| Formula | Symmetry | System | Functional | Remark | Substitutional energy [eV] |
|---|---|---|---|---|---|
| Zn2MnTe3 | Cm, No. 8 | I on the Te site (ITe) (next to 2 Mn and 2 Zn), 1-in-18 replacement | r2SCAN | doubtful: it includes the strain energy of another functional's geometry | 1.2 |